- an isolated pair of neutral N and Au atoms, lowest electronic state found, relative to the separate atoms: scalar-relativistic ωB97M-V (remark: not checked against measurements) interaction potential at an internuclear distance of 0.2 Å 8667.9 eV, interaction potential at an internuclear distance of 0.25 Å 5357.6 eV, interaction potential at an internuclear distance of 0.3 Å 3492.1 eV, interaction potential at an internuclear distance of 0.35 Å 2344.8 eV, interaction potential at an internuclear distance of 0.4 Å 1630.0 eV, interaction potential at an internuclear distance of 0.45 Å 1169.6 eV
- polar o-phase (Pca21) HfO2 (111) film with 3 layers of metal ions and vacuum on both sides, polar axis c, 1×2 cell, with 1 × (O²⁻ added on the positive face and O²⁻ taken off on the negative face) per 90 Å² cell: HSE06 on r²SCAN+rVV10 geometries (remark: not checked against measurements) γ_surf (mean of both faces) 1.31 J/m², energy with respect to the bulk monoclinic (P21/c) phase 682.5 meV per cation, E(parent bulk) − E(monoclinic P21/c bulk) 72.4 meV per cation, energy change ΔE on adding charges to the faces of the bare film, per pair (negative if exothermic) 0.232 eV, E_vac(P+ face) − E_vac(P− face) 0.23 eV, ionization energy shift with respect to the bare film (referenced to the bulk band edge, average of both faces) -0.03 eV
- amorphous Al2O3 with 7.2 OH per nm², Al atom (bonded to H and 2 C, and to O of the surface) of intact adsorbed AlHMe2, coverage 0.90 per nm²: r²SCAN ΔSCF on r²SCAN+rVV10 geometries (remark: its lab check passed, but had no case like this; one small patch, and a learned potential made the glass; the surface is metastable, as it has a lower form; its calibration, in a metal, may not carry over; a bond of the surface opens) Al 2p3/2 XPS peak position on a binding-energy scale zeroed at the adsorbate-free surface's vacuum level and calibrated with one measured line 77.69 eV
- gas-phase ion-pair dissociation e⁻ + SnCl4 → SnCl3⁺ + Cl⁻ + e⁻: CCSD(T)//ωB97X-D3(BJ) (remark: not checked against measurements) thermodynamic threshold (T = 0 K) 8.71 eV
- polar orthorhombic (Pca21) HfO2 with Sc on 9.38% of the cation sites and P on 9.38% of the cation sites, stress-free, one quasi-random Hf26Sc3P3O64 cell, single domain, axis 1 the long one and 3 along the polarization as counted from fluorite: r2SCAN meta-GGA (remark: not checked against measurements) piezoelectric charge constant d31 -6.6 pm/V, piezoelectric charge constant d32 -2.2 pm/V, piezoelectric charge constant d15 -4.1 pm/V, piezoelectric charge constant d24 8.8 pm/V
- rock salt AlN with Sc on 8.33% of the cation sites, stress-free, one quasi-random Al44Sc4N48 cell: r²SCAN+rVV10 mean atomic charge of Al from Bader analysis 2.54 e, mean atomic charge of Sc from Bader analysis 1.89 e, mean atomic charge of N from Bader analysis -2.49 e
- heavily Sb-doped ZnO (P6₃mc) at a doping level of 5.9×10²⁰ cm⁻³ (1.39% of Zn replaced), periodic array of neutral dopants, at the undoped r2SCAN lattice, site symmetry 3m: r2SCAN meta-GGA (remark: not checked against measurements; another form is close in energy, and other methods may prefer it) mean bond distance between the antimony atom and its first neighbours 2.127 angstrom, d_min(Sb–NN) 2.091 angstrom, d_max(Sb–NN) 2.233 angstrom, off-centre displacement of antimony 0.10 angstrom, average first-shell distance around the replaced atom in the undoped lattice 1.973 angstrom, mean lattice strain Δa/a on cell relaxation 0.266 %
- the aqueous cleavage of the Si-O bond of SiF3-OSi(OH)2F (a cluster model of SiO2) by HF with H3O⁺, 3 further explicit waters, etchant at 1 mol/L, its parts already together, associative path: ωB97M-V/SMD//B3LYP-D4 (remark: this method missed its lab check) in vacuo electronic energy contribution to the free energy of activation at 25 °C 9.1 kJ/mol, ΔΔG‡_solv (continuum model, 25 °C) -52.1 kJ/mol, ZPE correction to the activation free energy at 25 °C 21.5 kJ/mol, thermal enthalpy contribution to ΔG‡ at 25 °C -3.7 kJ/mol, −TΔS contribution to ΔG‡ at 25 °C 66.3 kJ/mol